r²SCAN predicts that NaPbB5O9 (P21/c) has a shear elastic modulus of 26.5 GPa, a Young's modulus (Y) of 63.9 GPa, a Poisson coefficient of 0.20, a theoretical density of 4.01 g/cm^3, a bulk modulus under hydrostatic loading of 30.0 GPa and a universal anisotropic index of 2.6.
r²SCAN predicts that Ir3LuB2 (P6/mmm) has a shear elastic modulus of 135 GPa, a Young's modulus (Y) of 348 GPa, a Poisson coefficient of 0.29, a theoretical density of 16.3 g/cm^3, a bulk modulus under hydrostatic loading of 270 GPa and a universal anisotropic index of 0.36.
r²SCAN gives ZrTi2Ni4Sb4 (I-42m) a shear elastic modulus of 67.9 GPa, a Young's modulus (Y) of 172 GPa, a Poisson coefficient of 0.27, a theoretical density of 7.26 g/cm^3, a bulk modulus under hydrostatic loading of 122 GPa and a universal anisotropic index of 0.01.
r²SCAN predicts that Fe2GdSi2 (I4/mmm) has a shear elastic modulus of 74.6 GPa, a Young's modulus (Y) of 187 GPa, a Poisson coefficient of 0.25, a theoretical density of 6.84 g/cm^3, a bulk modulus under hydrostatic loading of 126 GPa and a universal anisotropic index of 0.35.
r²SCAN predicts that Nb5Si (Cmmm) has a shear elastic modulus of 41.4 GPa, a Young's modulus (Y) of 115 GPa, a Poisson coefficient of 0.39, a theoretical density of 7.92 g/cm^3, a bulk modulus under hydrostatic loading of 180 GPa and a universal anisotropic index of 3.5.
r²SCAN gives MoDyO4F (P21/c) a shear elastic modulus of 41.3 GPa, a Young's modulus (Y) of 108 GPa, a Poisson coefficient of 0.31, a theoretical density of 5.82 g/cm^3, a bulk modulus under hydrostatic loading of 93.7 GPa and a universal anisotropic index of 0.14.
r²SCAN gives ordered Ta0.5Nb0.5Ni3 (Pmm2) a shear elastic modulus of 87.2 GPa, a Young's modulus (Y) of 233 GPa, a Poisson coefficient of 0.34, a theoretical density of 10.8 g/cm^3, a bulk modulus under hydrostatic loading of 237 GPa and a universal anisotropic index of 0.44.
r²SCAN predicts that Zn2CuNi6 (C2/m) has a shear elastic modulus of 79.2 GPa, a Young's modulus (Y) of 209 GPa, a Poisson coefficient of 0.32, a theoretical density of 9.14 g/cm^3, a bulk modulus under hydrostatic loading of 190 GPa and a universal anisotropic index of 1.4.